Calculated properties

C15 LaRh2; hybrid DFT (HSE06); formation energy -0.8 eV per atom